Simulation summary

r2SCAN+rVV10 run on NaBiS2 in Fdd2 finished: magnetic moment = 0.0 μB/atom
r2SCAN+D4 run on SbO(AsO4) in #19 finished: formation energy = -1.4 eV/atom